F-43m InP(110) on Fm-3m Li2S(110) was studied in r²SCAN+rVV10 with HSE06 band edges, where its valence-band offset (InP minus Li2S) equals 1.65 eV and its conduction-band offset (InP minus Li2S) equals -1.29 eV.